DFT results

ZrSnO4 (space group P2/c) by HSE06 => computed smallest valence-to-conduction band separation at the same k-point 5.40 eV
Al<sub>8</sub>HfC<sub>7</sub> (space group R-3m) by HSE06 => computed smallest valence-to-conduction band separation at the same k-point 1.31 eV, computed E<sub>gap</sub> with SO coupling 0.55 eV, mass density 4.30 g cm⁻³, energy above the lowest-energy combination of other phases 10 meV per atom
Ba3MgTaNbO9 (space group P3m1) by HSE06 => computed smallest valence-to-conduction band separation at the same k-point 4.73 eV, computed E<sub>gap</sub> with SO coupling 4.49 eV
Gd(OH)S (space group P21/m) by HSE06 => computed smallest valence-to-conduction band separation at the same k-point 4.13 eV, computed E<sub>gap</sub> with SO coupling 3.68 eV